According to PBEsol, a (11-20) slab of Ru3Rh3Co (R3m, no. 160) (4.0 Å thin film) has a net magnetic moment of 0.29 μB/atom.
At the r2SCAN level, PdZrSb2 (P4/nmm, no. 129) shows a density of states within about 0.2 eV of the Fermi level of 0.358 states/eV per atom.